r2SCAN hyperfine tensors in a cluster-correlation expansion run on negatively charged NV center with three side-site silicon atoms in diamond strained by (+0.8%, +0.8%, 0%) with carbon-13 at 0.7% and silicon-29 at 10% abundance finished: T2* (Ramsey) = 2.30 µs, Hahn-echo decay time = 1.42 ms
r2SCAN hyperfine tensors in a cluster-correlation expansion run on NV⁻ in strained 3C-SiC (back-site Sn, ε = (−0.7, −0.7, 0)%, [¹³C] = 2.3%, [²⁹Si] = 2.1%) finished: T2* (Ramsey) = 0.695 µs, Hahn-echo decay time = 1.48 ms